First-principles data

At the r2SCAN level, tetragonal Ru4LaCaGe4 (space group No. 123) shows a single-crystal elastic constant C33 of 158.1 GPa, a single-crystal elastic constant C44 of 53.16 GPa, a Voigt-Reuss-Hill Poisson ratio ν_VRH of 0.280, a longitudinal sound speed in the polycrystalline material of 5.022 km/s, a transverse wave speed cT in a polycrystalline solid of 2.778 km/s and a Debye temperature from elastic constants of 348.6 K. According to HSE06@PBE, orthorhombic HgBr2 (mercury dibromide) (space group No. 36) (under 3 GPa pressure) has a theoretical minimum direct band gap of 2.589 eV. Measurements on HgBr2 (Cmc21) at ambient pressure find a band gap of 3.6 eV.